DFT results

We ran r2SCAN-D4//ωB97X-D3(BJ) on the loss of OH from C(OH)₂ to give C(OH) in the gas phase (remark: not checked against measurements) and found that its bond dissociation energy at 0 K is 4.52 eV.
We ran ωB97M-V//ωB97X-D3(BJ) on the gas-phase dissociation Zn(iPr)2 → Zn(iPr) + iPr (remark: not checked against measurements) and found that its bond dissociation energy at 0 K is 2.52 eV.
When the gas-phase dissociation PhSH → C6H5S (SMILES [S]c1ccccc1) + H (parent molecule: benzenethiol) is calculated with ωB97M-V//ωB97X-D3(BJ) (remark: not checked against measurements), the bond dissociation energy at 0 K is 3.38 eV.
We ran B2GP-PLYP-D3(BJ)//ωB97X-D3(BJ) on the dissociation of CrBr₄ into CrBr₃ and Br in the gas phase (remark: not checked against measurements; spin-contaminated) and found that its bond dissociation energy at 0 K is 2.34 eV.
When the gas-phase dissociation GaCl2(NMe3) → GaCl2 + NMe3 is calculated with r2SCAN-D4//ωB97X-D3(BJ) (remark: not checked against measurements), the bond dissociation energy at 0 K is 1.24 eV.
When the gas-phase dissociation SiH2(thf) → SiH2 + THF (thf: tetrahydrofuran) is calculated with CCSD(T)//ωB97X-D3(BJ) (remark: not checked against measurements), the bond dissociation energy at 0 K is 0.93 eV.
When the gas-phase dissociation SnH3(SiMe3) → SnH3 + SiMe3 is calculated with B2GP-PLYP-D3(BJ)//ωB97X-D3(BJ) (remark: not checked against measurements), the bond dissociation energy at 0 K is 2.99 eV.
When the dissociation of SiCl₃(NH₂) into SiCl₂(NH₂) and Cl in the gas phase is calculated with CCSD(T)//ωB97X-D3(BJ) (remark: not checked against measurements), the bond dissociation energy at 0 K is 4.77 eV.
We ran r2SCAN-D4//ωB97X-D3(BJ) on the gas-phase dissociation CuH(hfac) → Cu(hfac) + H (hfac: hexafluoroacetylacetonato) (remark: not checked against measurements; the double hybrid and the other functionals disagree) and found that its bond dissociation energy at 0 K is 2.11 eV.
When the gas-phase dissociation InMe(iBu) → In(iBu) + CH3 is calculated with PBE0-D3(BJ)//ωB97X-D3(BJ) (remark: not checked against measurements), the bond dissociation energy at 0 K is 1.17 eV.
When the dissociation of SiF₃Cl into SiF₂Cl and F in the gas phase is calculated with ωB97M-V//ωB97X-D3(BJ) (remark: not checked against measurements), the bond dissociation energy at 0 K is 6.91 eV.
When the gas-phase dissociation EtOH → CH2CH2OH + H (parent molecule: ethanol) is calculated with PBE0-D3(BJ)//ωB97X-D3(BJ) (remark: not checked against measurements), the bond dissociation energy at 0 K is 4.16 eV.
When the dissociation of WO₂Cl₂ into WOCl₂ and O in the gas phase is calculated with CCSD(T)//ωB97X-D3(BJ) (remark: not checked against measurements; some of this molecule's thresholds have a large triples correction; a ground state's spin is unsure), the bond dissociation energy at 0 K is 7.10 eV.
We ran PBE0-D3(BJ)//ωB97X-D3(BJ) on the gas-phase dissociation AlMe2(GeH3) → AlMe(GeH3) + CH3 (remark: not checked against measurements) and found that its bond dissociation energy at 0 K is 3.31 eV.
We ran CCSD(T)//ωB97X-D3(BJ) on the dissociation of InOBr into InO and Br in the gas phase (remark: not checked against measurements) and found that its bond dissociation energy at 0 K is 2.82 eV.
We ran PBE0-D3(BJ)//ωB97X-D3(BJ) on the dissociation of OsO₃F into OsO₃ and F in the gas phase (remark: not checked against measurements) and found that its bond dissociation energy at 0 K is 2.77 eV.